Computed values

When Pd at a substitutional site in diamond (C) (defect charge -2, total spin 1, approximate point group C3v) is calculated with r2SCAN on HSE06 geometries, the integrated spin density summed over all C sites is 1.41 electrons and the integrated spin density summed over all Pd sites is 0.59 electrons.
We ran PBEsol on HSE06 geometries on a pair made of La replacing Hf and C replacing O in polar orthorhombic HfO2 [Pca2_1] (net charge 0, electron spin 1/2, host O site with 4 bonds to Hf averaging 2.18 Å, symmetry close to C1) (remark: the electron may be partly the host's own) and found that its integrated spin density summed over all C sites is 0.54 electrons, its integrated spin density summed over all Hf sites is 0.12 electrons, its integrated spin density summed over all La sites is 0.02 electrons and its integrated spin density summed over all O sites is 0.32 electrons.
We ran HSE06 hybrid DFT on interstitial C in diamond-cubic Ge [Fd-3m] (at the measured lattice, charge +1, spin 1/2, about C2v symmetry) and found that its integrated spin density summed over all C sites is 0.67 electrons and its integrated spin density summed over all Ge sites is 0.33 electrons.
We ran r2SCAN on HSE06 geometries on a pair made of La replacing Zr and C replacing O in ordered Hf0.5Zr0.5O2 [Pc] (polar o-phase, (001) planes stacked Hf/Zr/Hf/Zr, q = 0, spin state S = 1/2, O site with a first shell of 1 Hf + 2 Zr at d_avg = 2.11 Å, local symmetry ~C1) and found that its integrated spin density summed over all C sites is 0.68 electrons, its integrated spin density summed over all Hf sites is 0.01 electrons, its integrated spin density summed over all La sites is 0.02 electrons, its integrated spin density summed over all O sites is 0.25 electrons and its integrated spin density summed over all Zr sites is 0.03 electrons.
When a pair made of interstitial K and C replacing O in quartz (SiO2) [P3_221] (q = +1, S = 1, approximate C1 symmetry) is calculated with DD-PBE0 on HSE06 geometries, the integrated spin density summed over all C sites is 1.71 electrons, the integrated spin density summed over all K sites is 0.03 electrons, the integrated spin density summed over all O sites is 0.18 electrons and the integrated spin density summed over all Si sites is 0.07 electrons.
When a pair made of a native C interstitial and S replacing C in 4H-SiC (4H polytype, q = +1, S = 1/2, hexagonal C site, near-C1 symmetry) is calculated with r2SCAN on HSE06 geometries, the integrated spin density summed over all C sites is 0.81 electrons, the integrated spin density summed over all S sites is 0.02 electrons and the integrated spin density summed over all Si sites is 0.17 electrons.
We ran HSE06 hybrid DFT on C on Si's site next to Hf on Si's site in beta-Si3N4 [P63/m] (charge -3, spin 1/2, about C1 symmetry) and found that its integrated spin density summed over all C sites is 0.52 electrons, its integrated spin density summed over all Hf sites is 0.06 electrons, its integrated spin density summed over all N sites is 0.30 electrons and its integrated spin density summed over all Si sites is 0.12 electrons.